First-principles data

Within DFT-r2SCAN, B2LaMn2 [I4/mmm] is found to have an energy of formation of -0.28 eV per atom. Ca2IKO6 [P-31m] was studied in DFT-PBE, where its energy of formation equals -1.74 eV per atom.